Within ωB97M-V//PBE0-D3(BJ), the gas-phase reaction Sc(C5Me5)3 → Sc(C5Me5)2 + C5Me5 (remark: not checked against measurements) is found to have a Gibbs energy of reaction at 500 K and 1 bar of 17 kJ/mol and a Gibbs energy of reaction at 700 K and 1 bar of -32 kJ/mol.